1. scheelite-type BaWO4 in I41/a, Mg substituting for W, 12.5% Mg: HSE (remark: doubtful) calculated largest eigenvalue gap in the neighborhood of the Fermi level 3.014 eV
2. stannic oxide (SnO2) in P1, No. 1, oxygen-site nitrogen (N_O) (site 6 of 8), 12.5% N doping: GGA-PBEsol calculated largest eigenvalue gap in the neighborhood of the Fermi level 0.923 eV, calculated energy gap between occupied and unoccupied states 0.923 eV [observed: undoped SnO2 (phase not stated): band gap = 3.6 eV (bulk, approximate)]